HSE06 on r2SCAN+rVV10 geometries run on single layer Si₂STe of SnS type (upper: Si and S, lower: Si and Te), energy-minimized from a polar starting model (remark: not checked against measurements; another form is lower than the polar one) finished: electrostatic potential difference (top vacuum minus bottom vacuum) = -0.169 V
DD-r2SCAN run on α-quartz SiO₂, B atom occupying a Si lattice site neighboring a Hf atom occupying a Si lattice site (B_Si–Hf_Si), lowest-energy structure taken separately for each charge (remark: not checked against measurements) finished: lowest eigenvalue of the elastic dipole tensor in charge state -1, with the Fermi level at the VBM (positive for lattice expansion) = -3.3 eV, second-largest principal value of the elastic dipole tensor Pij at q = -1 with the Fermi level at the valence band edge (positive sign for expansion) = 0.6 eV, largest eigenvalue of the defect force-dipole tensor at charge -1, with the Fermi level at the valence band edge (positive when the defect expands the lattice) = 8.3 eV
RPBE run on Fe_5 cluster on the clean RuAl(110) surface, most favorable adsorption geometry found, cluster unreacted with the surface (remark: the same calculation in r2SCAN+rVV10 missed its lab check; its magnetic state differs between methods) finished: binding energy per atom relative to isolated adatoms (positive = bound) = 0.20 eV, dissociation energy for loss of one atom as an isolated adatom = 0.39 eV, excess energy per atom relative to the bulk metal = 0.50 eV, Eb/n relative to isolated gas-phase atoms (positive = bound) = 3.77 eV, reaction energy for dissociation into adsorbed fragments of 3 and 2 atoms = 0.68 eV
PBEsol on r2SCAN geometries run on substitutional In on the Ti site in amorphous TiSi, average over sites (remark: not checked against measurements; a learned potential made the glass; only 2 sites gave a value; sites were chosen for an easy hop of the host's atom) finished: Em into a neighbouring V_Ti = 0.27 eV, excess activation energy of vacancy-mediated hopping over Ti's own (hop barrier difference less vacancy binding) = -0.75 eV